When CF4 on non-crystalline Al2O3 with 7.2 F per nm² (molecular adsorbate, areal density 0.90 nm⁻²) is calculated with r²SCAN+rVV10 (remark: one small patch, and a learned potential made the glass; the surface is metastable, as it has a lower form), the min. d(F–Al), adsorbate F to surface Al is 2.22 Å and the largest C-F bond length change upon adsorption is 0.055 Å.